Simulation summary

According to r2SCAN meta-GGA, an interstitial Co atom in o-hafnia (Pca21) (remark: a lower state may be missing) has a number of unpaired electrons per defect of charge +3 of 0.0, a number of unpaired electrons per defect of charge +1 of 2, a number of unpaired electrons per defect of charge 0 of 1, a number of unpaired electrons per defect of charge -1 of 0.0, a local magnetic moment on the Co atom in charge state +1, within its PAW sphere of 1.80 μ_B and a local magnetic moment on the Co atom in charge state 0, within its PAW sphere of 1.24 μ_B.